formula & case & functional & remark & result \\
\hline
InGaZnO$_4$ with an amorphous structure & Zn atom (bonded to 4 O; 2.27 Å from the defect) at an O vacancy holding one H (charge +1; as H on metal; the missing O was bonded to 1 Ga and 2 Zn; nearest metals Ga at 1.7 Å, Zn at 2.2 Å, Zn at 2.3 Å, Ga at 3.2 Å and Ga at 3.4 Å) & HSE06 on r2SCAN geometries & such values missed their lab check; a learned potential made the glass; the sign means little, as η is near 1 & quadrupole coupling C_Q of ⁶⁷Zn 40.7 MHz \\
amorphous ternary oxide containing indium and zinc in a mole ratio of 1 to 3 & Zn atom (bonded to 4 O; 3.35 Å from the defect) (the lower in coupling of 2 such) at an O vacancy (charge +2; the missing O was bonded to 1 In and 3 Zn; nearest metals Zn at 1.7 Å, In at 2.0 Å, Zn at 2.6 Å, Zn at 3.1 Å and Zn at 3.2 Å) & HSE06 on r2SCAN geometries & such values missed their lab check; a learned potential made the glass & quadrupole coupling C_Q of ⁶⁷Zn 16.0 MHz \\
a-InGaZnO (In:Ga:Zn = 4:1:1) & Zn atom (bonded to 5 O at 1.92 to 2.16 Å), quenched structure 2, no defects & LAK on r2SCAN geometries & such values missed their lab check; a learned potential made the glass & quadrupole coupling C_Q of ⁶⁷Zn -19.4 MHz \\
amorphous In-Zn oxide (In:Zn = 1:2) & Zn atom (bonded to 4 O at 1.98 to 2.06 Å), defect-free, quenched sample 1 & r2SCAN with semicore states & such values missed their lab check; a learned potential made the glass & quadrupole coupling C_Q of ⁶⁷Zn 20.1 MHz \\
a-InGaZnO (In:Ga:Zn = 2:1:2) & Zn atom (bonded to 4 O; to 5 O without the defect; 3.98 Å from the defect) at an O vacancy holding two H (charge 0; as two H on metals; the missing O was bonded to 2 In and 2 Zn; nearest metals In at 2.2 Å, In at 2.2 Å, Zn at 2.6 Å, Zn at 3.1 Å and In at 3.7 Å) & HSE06 on r2SCAN geometries & such values missed their lab check; a learned potential made the glass & quadrupole coupling C_Q of ⁶⁷Zn 29.0 MHz \\
amorphous In-Zn oxide (In:Zn = 1:1) & Zn atom (bonded to 4 O; 3.50 Å from the defect) at an O vacancy (charge 0; the missing O was bonded to 4 In; nearest metals In at 1.9 Å, In at 2.1 Å, In at 2.2 Å, In at 2.4 Å and Zn at 3.5 Å) & r²SCAN & such values missed their lab check; a learned potential made the glass; it may ionize in a larger cell & quadrupole coupling C_Q of ⁶⁷Zn 25.0 MHz; field-gradient asymmetry η 0.32 \\
amorphous ternary oxide containing indium and zinc in a mole ratio of 1 to 5 & Zn atom (bonded to 4 O at 1.93 to 2.05 Å) (the highest in coupling of 3 such), quenched structure 2, no defects & LAK on r2SCAN geometries & such values missed their lab check; a learned potential made the glass; the sign means little, as η is near 1 & quadrupole coupling C_Q of ⁶⁷Zn 25.5 MHz \\
amorphous In-Ga-Zn oxide (In:Ga:Zn = 1:4:1) & Zn atom (bonded to 4 O; 2.50 Å from the defect) at an O vacancy holding one H (charge -1; as H on metal; the missing O was bonded to 1 In and 2 Ga; nearest metals Ga at 1.4 Å, In at 1.9 Å, Ga at 2.1 Å, In at 3.4 Å and Ga at 3.5 Å) & HSE06 on r2SCAN geometries & such values missed their lab check; a learned potential made the glass; metals trap two of the electrons, and in HSE06 such forms are almost never as stable as charge +1 & quadrupole coupling C_Q of ⁶⁷Zn -27.7 MHz \\
amorphous ternary oxide containing gallium and zinc in a mole ratio of 1 to 5 & Zn atom (bonded to 4 O; 3.72 Å from the defect) at an O vacancy holding two H (charge +2; as one H on metal and a hydroxyl; the missing O was bonded to 4 Zn; nearest metals Zn at 2.1 Å, Zn at 2.2 Å, Zn at 2.3 Å, Zn at 2.8 Å and Zn at 3.7 Å) & r²SCAN & such values missed their lab check; a learned potential made the glass & quadrupole coupling C_Q of ⁶⁷Zn 20.8 MHz; field-gradient asymmetry η 0.73 \\
a-InGaZnO (In:Ga:Zn = 4:2:3) & Zn atom (bonded to 4 O; 3.24 Å from the defect) at interstitial H (charge -1; as a hydroxyl; nearest metals Zn at 2.5 Å, Zn at 2.5 Å, In at 2.6 Å, In at 2.9 Å and In at 3.0 Å) & LAK on r2SCAN geometries & such values missed their lab check; a learned potential made the glass; it may ionize in a larger cell; metals trap two of the electrons, and in HSE06 such forms are almost never as stable as charge +1 & quadrupole coupling C_Q of ⁶⁷Zn -11.2 MHz \\
a-InGaZnO (In:Ga:Zn = 1:1:2) & Zn atom (bonded to 4 O at 1.96 to 2.04 Å), quenched structure 1, no defects & r2SCAN with semicore states & such values missed their lab check; a learned potential made the glass & quadrupole coupling C_Q of ⁶⁷Zn 10.0 MHz \\
a-InGaZnO (In:Ga:Zn = 2:1:1) & Zn atom (bonded to 4 O; 2.62 Å from the defect) at interstitial H (charge -1; as H on metal; nearest metals Ga at 1.8 Å, In at 2.1 Å, Zn at 2.6 Å, Zn at 2.7 Å and In at 3.0 Å) & LAK on r2SCAN geometries & such values missed their lab check; a learned potential made the glass; usually not the lowest form at this charge & quadrupole coupling C_Q of ⁶⁷Zn 10.5 MHz \\
a-InGaZnO (In:Ga:Zn = 1:3:6) & Zn atom (bonded to 4 O at 1.94 to 2.09 Å), quenched structure 4, no defects & r²SCAN & such values missed their lab check; a learned potential made the glass & quadrupole coupling C_Q of ⁶⁷Zn 16.5 MHz; field-gradient asymmetry η 0.48 \\
amorphous ternary oxide containing gallium and zinc in a mole ratio of 2 to 1 & Zn atom (bonded to 3 O and 1 H; to 4 O without the defect; 1.80 Å from the defect) at interstitial H (charge -1; as H on metal; nearest metals Ga at 1.6 Å, Zn at 1.8 Å, Ga at 2.9 Å, Ga at 3.2 Å and Zn at 3.2 Å) & LAK on r2SCAN geometries & such values missed their lab check; a learned potential made the glass; usually not the lowest form at this charge; includes a lasting rearrangement of the glass; the sign means little, as η is near 1 & quadrupole coupling C_Q of ⁶⁷Zn -24.2 MHz \\
a-InGaZnO (In:Ga:Zn = 1:1:4) & Zn atom (bonded to 4 O; 2.85 Å from the defect) at an O vacancy holding one H (charge +1; as H on metal; the missing O was bonded to 1 Ga and 2 Zn; nearest metals Ga at 1.7 Å, Zn at 1.9 Å, Zn at 2.9 Å, Ga at 3.4 Å and Zn at 3.4 Å) & HSE06 on r2SCAN geometries & such values missed their lab check; a learned potential made the glass; the sign means little, as η is near 1 & quadrupole coupling C_Q of ⁶⁷Zn 39.1 MHz \\
amorphous In-Ga-Zn oxide (In:Ga:Zn = 5:1:3) & Zn atom (bonded to 5 O; 3.86 Å from the defect) at an O vacancy holding two H (charge 0; as two H on metals; the missing O was bonded to 3 In and 1 Ga; nearest metals Ga at 1.9 Å, In at 2.3 Å, In at 2.3 Å, In at 2.4 Å and In at 3.5 Å) & r²SCAN & such values missed their lab check; a learned potential made the glass & quadrupole coupling C_Q of ⁶⁷Zn -6.9 MHz; field-gradient asymmetry η 0.84 \\
amorphous ternary oxide containing gallium and zinc in a mole ratio of 1 to 2 & Zn atom (bonded to 4 O; 1.61 Å from the defect) at an O vacancy (charge +2; the missing O was bonded to 2 Ga and 2 Zn; nearest metals Zn at 1.6 Å, Zn at 2.1 Å, Ga at 2.4 Å, Ga at 2.9 Å and Zn at 3.1 Å) & HSE06 on r2SCAN geometries & such values missed their lab check; a learned potential made the glass; includes a lasting rearrangement of the glass & quadrupole coupling C_Q of ⁶⁷Zn -15.0 MHz \\
amorphous ternary oxide containing gallium and zinc in a mole ratio of 1 to 1 & Zn atom (bonded to 4 O at 1.92 to 2.02 Å), quenched structure 1, no defects & LAK on r2SCAN geometries & such values missed their lab check; a learned potential made the glass & quadrupole coupling C_Q of ⁶⁷Zn 11.2 MHz \\
a-InGaZnO (In:Ga:Zn = 5:1:6) & Zn atom (bonded to 4 O; 2.97 Å from the defect) at interstitial H (charge +1; as a hydroxyl; nearest metals Zn at 2.4 Å, Zn at 2.6 Å, In at 2.7 Å, In at 2.9 Å and Zn at 3.0 Å) & r²SCAN & such values missed their lab check; a learned potential made the glass & quadrupole coupling C_Q of ⁶⁷Zn 31.0 MHz; field-gradient asymmetry η 0.29 \\